ionizing collision of an electron with a free PCl2(NiPr2) molecule producing PCl(NiPr2) + Cl⁺ + 2e by r2SCAN-D4//ωB97X-D3(BJ) (remark: not checked against measurements) => thermochemical threshold Eth(0 K) 16.48 eV
e + NbF5(pyridine) → NbF4(pyridine) + F⁻ (dissociative attachment, gas phase), py: pyridine by B2GP-PLYP-D3(BJ)//ωB97X-D3(BJ) (remark: not checked against measurements) => thermochemical threshold Eth(0 K) 2.09 eV
gas-phase reaction e + GaCl2(NiPr2) → GaCl2 + NiPr2⁺ + 2e with rearrangement of the cation by PBE0-D3(BJ)//ωB97X-D3(BJ) (remark: not checked against measurements) => thermochemical threshold Eth(0 K) 7.64 eV
the gas-phase dissociative ionization e⁻ + As(NMe2) → As + NMe2⁺ (rearranged) + 2 e⁻ by r2SCAN-D4//ωB97X-D3(BJ) (remark: not checked against measurements; a ground state's spin is unsure) => thermochemical threshold Eth(0 K) 8.14 eV
the gas-phase dissociative electron attachment e⁻ + Mo(C6H6)(CO) → Mo(C6H6)⁻ + CO by CCSD(T)//ωB97X-D3(BJ) (remark: not checked against measurements; some of this molecule's thresholds have a large triples correction) => thermochemical threshold Eth(0 K) 1.38 eV
gas-phase dissociative ionization e⁻ + YCp2Br → YCpBr + Cp⁺ + 2 e⁻ by PBE0-D3(BJ)//ωB97X-D3(BJ) (remark: not checked against measurements) => thermochemical threshold Eth(0 K) 12.71 eV
gas-phase dissociative electron attachment e⁻ + GeH3(OtBu) → GeH2(OtBu)⁻ + H by CCSD(T)//ωB97X-D3(BJ) (remark: not checked against measurements) => thermochemical threshold Eth(0 K) 1.73 eV
gas-phase dissociative electron attachment e⁻ + FeCpEt(CO)2 → FeCpEt(CO)⁻ (rearranged) + CO by PBE0-D3(BJ)//ωB97X-D3(BJ) (remark: not checked against measurements; the double hybrid and the other functionals disagree) => thermochemical threshold Eth(0 K) 0.37 eV